Simulation summary

| crystal | space group | case | theory | remark | surface energy [J/m2] |
|---|---|---|---|---|---|
| Co-Ni-Cu compound CoNiCu3 | No. 107 | (1 1 0) surface plane, 7.0 Å thick layer | r²SCAN | - | 2.03 |
| Au-In-Sn-Bi compound Au2In2SnBi | No. 160 | (11-20) surface plane, 6.9 Å thick layer | HSEsol | doubtful: it includes the strain energy of another functional's geometry | 0.67 |
| (0 1 0) Pb4SnSTe4 surface | No. 8 | 4.6 Å thick layer | HSE | doubtful: it includes the strain energy of another functional's geometry | 0.14 |
| RhSn2 | Fm-3m | (111) surface, 10.9 Å film | GGA-PBEsol | - | 0.86 |
| UIr2Si2 (uranium iridium silicide) | No. 129 | (1 0 0) surface plane, 4.1 Å thick layer | GGA-PBEsol | not the ground state | 1.95 |
| (1 0 0) Rb2PdN2O4Cl2 surface | No. 64 | 7.6 Å thick layer | HSE | - | 0.12 |
| Sc-Fe-Co compound Sc2FeCo3 | No. 194 | (10-10) surface plane, 4.2 Å thick layer | PET-OMat-S (machine-learned potential) | - | 1.80 |
| NaTl2AlF6 (sodium thallium aluminum fluoride) | No. 225 | (1 1 0) surface plane, 8.8 Å thick layer | GGA-PBEsol | - | 0.34 |
| Pd5Sn | Cmme | (110) surface, 9.1 Å film | HSE | doubtful: it includes the strain energy of another functional's geometry | 1.25 |
| AgHg2AlS4 | I-42m | (100) surface, 11.5 Å film | GGA-PBEsol | - | 0.40 |
| (0 1 0) BeCd2SeTe2 surface | No. 44 | 8.5 Å thick layer | HSE | - | 0.27 |
| In5PAs3Sb | Imm2 | (010) surface, 8.7 Å film | HSE | doubtful: it includes the strain energy of another functional's geometry | 0.50 |